Task: estimate the DFT (PBEsol) result for Ge1 O4 Zr1 (space group I4₁/a, tetragonal) (+1.2% (110) biaxial strain).
Answer: energy relative to the unstrained cell 3.019 meV/atom and mean in-plane stress, positive in tension 3.975 GPa

Q: What does DFT (PBE) give for zinc blende ZnSe (space group F4̄3m, cubic) (-2.25% (110) biaxial strain)?
A: The energy relative to the unstrained cell is 8.443 meV/atom and the mean in-plane stress, positive in tension is -2.565 GPa.

Q: What does DFT (PBEsol) give for RhCu (space group P-6m2)?
A: The net moment is 0.2 μB per atom.

Task: estimate the HSE06@PBE result for chalcopyrite-type LiPN₂.
Answer: computed band gap 5.1 eV

Q: What does DFT (PBEsol) give for Ge3 N8 Si3 (space group Pm, monoclinic) (uniaxial strain ∥ [100]: +3%)?
A: The computed band gap is 2.9 eV.

Task: estimate the DFT (PBE) result for Ge1 Ni6 Si2 (space group P6̄, hexagonal) (at 20 GPa).
Answer: density of states within about 0.2 eV of the Fermi level 0.387 states/eV per atom

Task: estimate the DFT (PBEsol) result for calcium strontium aluminum germanide (CaSrAl₇Ge) (space group P4mm, tetragonal) (at the lattice parameters of BaSrAl₇Ge) (remark: doubtful).
Answer: density of states within about 0.2 eV of the Fermi level 0.326 states/eV per atom

Q: What does RPBE give for rhenium niobium telluride (ReNbTe₄) (space group P3m1, trigonal) (at 1.5 GPa)?
A: The density of states within about 0.2 eV of the Fermi level is 0.688 states/eV per atom, the spin polarisation near the Fermi level is 27.99 % and the largest spin moment on one atom is 0.848 μB.